1. Bi₂Se₂Te (R3m), 2D sheet, 2 layers: HSE06+D3 (remark: doubtful) ionization potential (IP) 5.25 eV
2. 3R β-CuCNS (R3m), Cu-site Cd, 25% Cd: PBEsol (remark: doubtful) net spin magnetic moment per cell 0.422 Bohr magnetons, largest on-site spin moment 0.061 Bohr magnetons
3. HfTiZn2 (Fm-3m), neutral Hf vacancy, 32-atom cell, from the pure elements: HSE06 (remark: doubtful: it includes the strain energy of another functional's geometry) defect formation energy 1.70 eV
4. Ni₇Pt₂FeMn (Cm): r2SCAN Mn–neighbour distance averaged over the 12 closest atoms 2.545 Å, Fe–neighbour distance averaged over the 12 closest atoms 2.537 Å
5. Ti4Co7Ge6 (Im-3m), W substituting for Ti, 1 in 8: r2SCAN (remark: doubtful: the cells may be in different spin or electronic states, so their differences needn't come from the stated change) ΔE_sub 2.42 eV
6. Au3Ag3In2 (P3m1): PBEsol (remark: doubtful) DOS near EF (about ±0.2 eV) 0.338 states/eV per atom
7. ZnPt₉Fe₂ (P4/mmm), neutral Fe on the Pt site (site 1 of 4), 48-atom cell, from the pure elements: r²SCAN+rVV10 (remark: doubtful: it includes the strain energy of another functional's geometry) defect formation energy -0.20 eV
8. Ga2AlN3 (Pm), Hg substituting for Al (site 2 of 2), 1 in 8: optB86b-vdW (remark: doubtful: it includes the strain energy of another functional's geometry) ΔE_sub 6.99 eV
9. NiRu₅Nb₄ (C2/m), (110) facet, 8.0 Å film: LDA (remark: doubtful: it includes the strain energy of another functional's geometry) γ_surf 3.20 J m-2
10. Ga₅InSe₅S (Cm), 2D sheet, 2 layers: HSE06+D3 (remark: doubtful) ionization potential (IP) 5.96 eV
11. MnAt₂ (C2/m), neutral Li at an interstitial site, 36-atom cell: HSE06 computed largest energy gap near the Fermi level 2.511 eV, net spin magnetic moment per cell 0.997 Bohr magnetons, largest on-site spin moment 4.568 Bohr magnetons
12. SnK₂SeTe (P1̄), Se-site P, 1 in 6: r2SCAN lattice parameter a 4.420 Å, b lattice parameter 9.199 Å, unit-cell parameter c 9.823 Å, average distance from the dopant atom to the nearest neighboring atom 2.381 Å, per-atom volume change ΔV/V0 -0.983 %
13. AlInGa6Te6Se2 (Cm): PBEsol+D3 electron band mass 0.31 m0
14. Bi₂Cs₂O₅ (P1): AM05 (remark: doubtful: a reported test of magnetic order or of stability may not show what is said of it) mean atomic volume 24.3 Å^3/atom
15. Ti3NbFe2 (P4/mmm), (110) surface, 4.1 Å film: r2SCAN DOS near EF (about ±0.2 eV) 0.980 states/eV per atom
16. Hf2ZrS2Se4 (C2/m), sheet, 2 layers: GLLB-SC (remark: doubtful) electron band mass 0.41 m0
17. AuK₅P₂ (R3̄m): r2SCAN (remark: doubtful) electron band mass 0.30 m0
18. Ga₃PdPt₄Sr₂ (P4̄m2): WC DOS near EF (about ±0.4 eV) 0.456 states/eV per atom
19. CoNbB₂ (Pnma), Co-site Zn, 1 in 8: r2SCAN DOS near EF (about ±0.4 eV) 0.480 states/eV per atom
20. PtPd2Au (R-3m): PET-OMAD-S (machine-learned potential) mean atomic volume 15.2 Å^3/atom
21. Sc2FeIn (P4/mmm), (110) surface, 6.7 Å film: PBEsol+SOC magnetization M 0.31 μ_B/atom
22. Ga6NP5 (P3m1), neutral P vacancy (site 3 of 5), 48-atom cell: r²SCAN+D4 (remark: doubtful: the moment doesn't fit the electron count, so bands are partly filled on this k-mesh) net spin magnetic moment per cell 0.778 Bohr magnetons, largest on-site spin moment 0.042 Bohr magnetons
23. YHSe2, neutral Se vacancy (3-fold site) in a sheet, 32-atom cell, from the pure elements: HSE06 defect formation energy 1.48 eV
24. La6HfSc2 (Immm): HSE06 (remark: doubtful: it includes the strain energy of another functional's geometry) E_form 0.13 eV/atom